DFT results

Formula & Space group & System & Theory & Remark & ΔE_rxn per atom removed (overall reaction) [eV] \\
\hline
bulk LaF3 crystal & P-3c1 & etch reaction LaF3(s) + HBr(g) → LaF2Br(g) + HF(g) & rev-vdW-DF2//r2SCAN+rVV10 & only r2SCAN+rVV10 has a lab check's verdict & 3.94 \\
ZrF4(100) in the β phase & - & reaction Zr* + 4 F* + 4 C2H6(g) → Zr vacancy + Zr(C2H5)4(g) + 4 HF(g) at a top Zr atom (originally bonded to 6 F), 1.54 nm² supercell & ωB97M-V//r2SCAN+rVV10 & r2SCAN+rVV10 missed its lab check on which materials etch & 13.68 \\
bulk InF3 crystal & R-3c & etch reaction InF3(s) + CH4(g) → InF2(CH3)(g) + HF(g) & rev-vdW-DF2//r2SCAN+rVV10 & only r2SCAN+rVV10 has a lab check's verdict & 3.27 \\
fluorinated α-Al2O3(0001), with 15.3 F per nm² & - & reaction Al* + 3 F* + 3 Si(CH3)3(OCH3)(g) → Al vacancy + Al(OCH3)3(g) + 3 SiF(CH3)3(g) at a top Al atom (originally bonded to 3 O and 3 F), 1.37 nm² cell & r2SCAN+rVV10 & this method missed its lab check on which materials etch & 4.78 \\
amorphous HfO2 (6.7 F nm⁻²) & - & reaction Hf* + 4 F* + 4 C2H6(g) → Hf vacancy + Hf(C2H5)4(g) + 4 HF(g) at a top Hf atom (originally bonded to 5 F and 1 O), 1.19 nm² supercell & RPBE//r2SCAN+rVV10 & r2SCAN+rVV10 missed its lab check on which materials etch; one patch of a glass that a learned potential made; the surface is metastable, as it has a lower form & 11.66 \\
bulk CuCl2 crystal & C2/m & etch reaction CuCl2(s) + Hhfac(g) → CuCl(hfac)(g) + HCl(g) & HSE06-D3(BJ)//r2SCAN+rVV10 & only r2SCAN+rVV10 has a lab check's verdict & 1.76 \\
amorphous ZrF4 (a-ZrF4) & - & reaction Zr* + 4 F* + 2 Hacac(g) → Zr vacancy + ZrF2(acac)2(g) + 2 HF(g) at a top Zr atom (originally bonded to 6 F), 1.39 nm² supercell & RPBE//r2SCAN+rVV10 & r2SCAN+rVV10 missed its lab check on which materials etch; one site of one small amorphous model & 1.64 \\
bulk SnF4 & I4/mmm & etch reaction SnF4(s) + TMEDA(g) → SnF4(TMEDA)(g) (TMEDA = tetramethylethylenediamine) & rev-vdW-DF2//r2SCAN+rVV10 & only r2SCAN+rVV10 has a lab check's verdict & -0.88 \\
bulk HfO2 & P21/c & etch reaction HfO2(s) + 4 Hacac(g) → Hf(acac)4(g) + 2 H2O(g) & rev-vdW-DF2//r2SCAN+rVV10 & only r2SCAN+rVV10 has a lab check's verdict & 0.08 \\
bulk NiO crystal & Fm-3m & etch reaction NiO(s) + 2 CH3COOH(g) → Ni(CH3COO)2(g) + H2O(g) & r2SCAN+rVV10 & a structure isn't fully relaxed; another spin state is close in energy & 1.27 \\
fluorinated ZnO(10-10) in the wurtzite structure, 11.9×10¹⁴ F/cm² & - & reaction Zn* + 2 F* + Hacac(g) → Zn vacancy + ZnF(acac)(g) + HF(g) at a top Zn atom (originally bonded to 4 F and 1 O), 1.34 nm² supercell & ωB97M-V//r2SCAN+rVV10 & r2SCAN+rVV10 missed its lab check on which materials etch; the surface is metastable, as it has a lower form & 2.09 \\
sixfold-coordinated site on ScF3(100) & - & reaction Sc* + 3 F* + 2 CH4(g) → Sc vacancy + ScF(CH3)2(g) + 2 HF(g) at a top Sc atom (originally bonded to 6 F), 1.62 nm² supercell & RPBE//r2SCAN+rVV10 & r2SCAN+rVV10 missed its lab check on which materials etch; includes a rearrangement of the surface; the vacancy's form may be peculiar to r2SCAN+rVV10 & 9.42 \\
δ-ZnCl2 cut to expose its (100) plane & - & reaction Zn* + 2 Cl* + TMEDA(g) → Zn vacancy + ZnCl2(TMEDA)(g) (TMEDA = tetramethylethylenediamine) at a top Zn atom (originally bonded to 4 Cl), 1.82 nm² supercell & ωB97M-V//r2SCAN+rVV10 & not checked against measurements & 0.58 \\
bulk PdCl2 & Pnnm & etch reaction PdCl2(s) + 2 CO(g) → PdCl2(CO)2(g) & r2SCAN+rVV10 & - & -0.37 \\
(110) surface of ZnF2 & - & reaction Zn* + 2 F* + 2 Al(CH3)3(g) → Zn vacancy + Zn(CH3)2(g) + 2 AlF(CH3)2(g) at a top Zn atom (originally bonded to 5 F), 1.65 nm² supercell & ωB97M-V//r2SCAN+rVV10 & r2SCAN+rVV10 missed its lab check on which materials etch & 1.32 \\
bulk AlF3 crystal & R-3c & etch reaction AlF3(s) + 2 Hhfac(g) → AlF(hfac)2(g) + 2 HF(g) & ωB97M-V//r2SCAN+rVV10 & only r2SCAN+rVV10 has a lab check's verdict & 2.17 \\
amorphous AlOF (a-AlOF) & - & reaction Al* + 3 F* + Zn(C2H5)2(g) → Al vacancy + AlF2(C2H5)(g) + ZnF(C2H5)(g) at a top Al atom (originally bonded to 4 F and 2 O), restructured surface, 1.39 nm² supercell & r2SCAN+rVV10 & this method missed its lab check on which materials etch; one site of one small amorphous model & 6.14 \\
amorphous HfF4 (a-HfF4) & - & reaction Hf* + 4 F* + 4 HBr(g) → Hf vacancy + HfBr4(g) + 4 HF(g) at a top Hf atom (originally bonded to 6 F), 1.39 nm² supercell & rev-vdW-DF2//r2SCAN+rVV10 & r2SCAN+rVV10 missed its lab check on which materials etch; one site of one small amorphous model & 3.10 \\
PbF2(111) in the β phase & - & reaction Pb* + 2 F* + Si(CH3)3(OCH3)(g) → Pb vacancy + PbF(OCH3)(g) + SiF(CH3)3(g) at a top Pb atom (originally bonded to 7 F), 1.35 nm² supercell & ωB97M-V//r2SCAN+rVV10 & r2SCAN+rVV10 missed its lab check on which materials etch; the vacancy's form may be peculiar to r2SCAN+rVV10 & 2.84 \\
YF3(010) & - & reaction Y* + 3 F* + 2 Ga(NMe2)3(g) → Y vacancy + YF(NMe2)2(g) + 2 GaF(NMe2)2(g) at a top Y atom (originally bonded to 8 F), 1.66 nm² cell & r2SCAN+rVV10 & this method missed its lab check on which materials etch & 7.95 \\
(111) surface of CdF2 & - & reaction Cd* + 2 F* + 2 Hhfac(g) → Cd vacancy + Cd(hfac)2(g) + 2 HF(g) at a top Cd atom (originally bonded to 7 F), 1.50 nm² supercell & RPBE//r2SCAN+rVV10 & r2SCAN+rVV10 missed its lab check on which materials etch & 1.79 \\
FeCl2(10-14) & - & reaction Fe* + 2 Cl* + H2(g) → Fe vacancy + FeHCl(g) + HCl(g) at a top Fe atom (originally bonded to 5 Cl), 1.50 nm² cell & r2SCAN+rVV10 & this method missed its lab check on which materials etch; includes a rearrangement of the surface; the vacancy's form may be peculiar to r2SCAN+rVV10 & 4.18 \\
amorphous GaF3 (a-GaF3) & - & reaction Ga* + 3 F* + 2 Al(CH3)3(g) → Ga vacancy + GaF(CH3)2(g) + 2 AlF(CH3)2(g) at a top Ga atom (originally bonded to 5 F), 1.39 nm² supercell & HSE06-D3(BJ)//r2SCAN+rVV10 & r2SCAN+rVV10 missed its lab check on which materials etch; one site of one small amorphous model & 0.12 \\
bulk Ga2O3 crystal & C2/m & etch reaction 1/2 Ga2O3(s) + 3 CH3OH(g) → Ga(OCH3)3(g) + 1.5 H2O(g) & r2SCAN+rVV10 & - & 2.02 \\